crystal; symmetry; case; theory; surface energy γ [J/m^2]
CaReO4; P21/c; (110) surface; r2SCAN meta-GGA; 0.6